At the DFT (LDA) level, Rh₂CuGa (Fm-3m) shows a density of states within about 0.2 eV of the Fermi level of 0.963 states/eV per atom and a mean Fermi velocity of 3.549 10⁵ m/s. At the DFT (LDA) level, PbGe3 (I-42d) shows a density of states within about 0.2 eV of the Fermi level of 0.084 states/eV per atom.